MgCoF$_5$ (space group C2/c) by MS0 (remark: not the ground state) => largest local magnetic moment (spin contribution) 3.257 Bohr magnetons
RbKMnF$_6$ (space group F-43m), (110) facet, film thickness 8.8 Å by r2SCAN => largest local magnetic moment (spin contribution) 2.569 Bohr magnetons